DFT results

DFT-PBEsol predicts that the (110) surface plane of In2GeTe (I-42d) (6.8 Å thick film) has a surface energy of 0.45 J/m2.